Simulation summary

GGA-PBEsol run on anatase TiO2 with 2 Y for Ti and 2 interstitial Li in 8 formula units, lowest arrangement found, stress-free, space group P-1, the ideal anatase cell's axes a ≤ b, single domain at 0 K and fixed strain (remark: the same calculation in r2SCAN+rVV10 missed its lab check; the anatase cell is partly reconstructed) finished: lowest principal static permittivity = 24.5, middle principal static permittivity = 30.9, highest principal static permittivity = 45.2
optB88-vdW//r2SCAN+rVV10 run on 2×1-reconstructed Si(100) with both atoms of each dimer terminated by one H apiece, reaction Si-H* + Hf(MeCp)2Me(OMe) → Si-Hf(MeCp)2(OMe)* + CH4 (Hf(MeCp)2Me(OMe) = methoxo(methyl)bis(methylcyclopentadienyl)hafnium), 1.18 nm² supercell (remark: not checked against measurements; the gaseous product is hardly bound there) finished: reaction energy (from the separated reactants to the adsorbed products) = -0.76 eV
HSE06 on r2SCAN geometries run on In-Ga-Zn oxide (amorphous, 10:1:1 metal atomic ratio), O atom (of those within 4 Å) whose 1s level changes most at an O vacancy holding one H (charge +1) (remark: such values missed their lab check; a learned potential made the glass) finished: size of the quadrupole coupling C_Q of ¹⁷O (mean over 12 sites) = 2.88 MHz, size of the quadrupole coupling C_Q of ¹⁷O (lowest of 12 sites) = 1.54 MHz, size of the quadrupole coupling C_Q of ¹⁷O (highest of 12 sites) = 5.72 MHz, scatter (1σ) of the size of the quadrupole coupling C_Q of ¹⁷O (over 12 sites) = 1.43 MHz, size of the quadrupole coupling C_Q of ¹⁷O (mean over the 3 sites where it's bonded to 3 In) = 4.32 MHz, size of the quadrupole coupling C_Q of ¹⁷O (mean over the 3 sites where it's bonded to 4 In) = 2.40 MHz
r2SCAN on r2SCAN+rVV10 geometries run on hydroxylated m-ZrO2(-111) at a bridging OH coverage of 4.5 nm⁻², O atom (in C9H17N2O3Zr; bonded to 2 O) of the adsorbed product of the step O-Zr(C5H5)(NMe2)2* + O3 → O-Zr(NMe2)2(C5H5O3)* (earlier: ZrCp(NMe2)3 binds at O-H and loses NMe2 as HNMe2), adsorption density 0.75 nm⁻² (remark: the product may have lower forms; less sure, as electrons probably drifted into a level that the hole pulls down) finished: Bader charge of O (with the core hole, counting its charge) = 0.04 e, adsorbate's gain of Bader electrons with the core hole (which overstates the charge transfer) = 0.16